Simulation summary

An O atom (neighbours Zn at 1.95 Å (which has 3 O), Zn at 2.06 Å (4 O), In at 2.14 Å (6 O), In at 2.14 Å (5 O); 2.73 Å from the defect) at an O vacancy (charge +1; the missing O was bonded to 2 In, 1 Ga and 1 Zn; nearest metals Ga at 1.7 Å, Zn at 2.0 Å, In at 2.5 Å, In at 2.9 Å and Ga at 3.2 Å) in amorphous InGaZnO4 of low density (5.53 g/cm³) was studied in LAK on r2SCAN geometries (remark: a learned potential made the glass; this form is never the stable one in HSE06), where its local s spin magnetization inside the PAW sphere equals 0.006 electrons and its spin-up minus spin-down p occupancy of the atom's PAW sphere equals 0.050 electrons.